DFT results

MnFe2Co2 (space group Imm2) was studied in MEAM (force field), where its V/N equals 11.6 A^3/atom.

Within DFT-PBEsol, La2YNbO7 (space group Ama2) (remark: doubtful) is found to have a me* of 1.79 m_0.

ordered Hf0.25Zr0.25Ti0.5O2 (space group P422) was studied in MACE-MPA-0 (machine-learned potential), where its formation energy equals -3.36 eV atom⁻¹.

Within DFT-PBEsol, the (11-20) 2H-GaSb surface (10.8 Å thick layer) is found to have a surface energy σ of 0.49 J/m^2.

A 2D form of BiSbSeTe2 (space group C2/m) (2-layer) was studied in DFT-PBEsol, where its electron affinity equals 4.57 eV.

the (10-11) SrAg4As2 surface (space group R-3m) (3.9 Å thick layer) was studied in DFT-PBE, where its theoretical band gap Eg equals 0.00 eV.

A Te(As) center in RbSr3AsSe2 (space group P4/mmm) (1/4 substitution) was studied in DFT-PBEsol, where its density of states N(E) averaged over approximately EF ± 0.4 eV equals 0.228 states/eV per atom.

Within DFT-PBEsol, W2Co5Mo (space group Cmmm) is found to have a total magnetic moment per atom of 0.19 μB/atom.

Within DFT-PBEsol, the (11-20) CSi7 surface (space group P3m1) (3.6 Å thick layer) is found to have an electron affinity of 4.44 eV.

Within DFT-PBEsol, ordered Sr0.25Ca0.75O (space group C2/m) is found to have a V/N of 14.4 A^3/atom.

Within DFT-PBEsol, a Zr(Sc) center (site 1 of 2) in Y3Sc2InN6 (space group P3m1) (1/6 substitution) is found to have a cell length a of 3.330 Å, a c-axis lattice parameter of 16.18 Å, a mean dopant–neighbour distance over the 6 closest atoms of 2.254 Å and a volumetric strain based on volume per atom of 0.140 %.

the (001) ordered Sn0.25Ge0.75 surface (space group C2/m) (H-capped slab of thickness 7.1 Å) was studied in vdW-DF, where its electron affinity equals 3.73 eV.

the (001) MnVO4 surface (space group P2_1/c) (7.3 Å thick layer) was studied in DFT-PBE, where its mean nearest-neighbor separation equals 1.799 Å, its distance between the top and bottom atomic planes of the slab equals 6.788 Å and its shortest interatomic distance equals 1.711 Å.

Within DFT (LDA), the (001) surface of rock-salt ZrN (space group Fm-3m) (11.5 Å film) is found to have a work function of 2.73 eV. Experiment gives ZrN (Fm-3m) a work function of 3.9 eV.

A Si(As) center (site 1 of 2) in ordered Ga0.5Al0.5As0.75Sb0.25 (space group C2) (1/12 substitution) was studied in DFT-PBEsol, where its cell length a equals 12.99 Å, its b lattice parameter equals 5.766 Å, its c-axis lattice parameter equals 5.767 Å, its mean dopant–neighbour distance over the 4 closest atoms equals 2.422 Å and its volumetric strain based on volume per atom equals -0.131 %.

Within r2SCAN+rVV10, MoSSe (space group P-3m1) is found to have a theoretical minimum direct energy gap of 1.697 eV.